Calculations on SnC2O4 (C2/c) with DD-RSH-CAM with spin-orbit coupling yield a calculated DD-RSH-CAM Eg(min. direct) − Eg(fundamental) of 0.06 eV.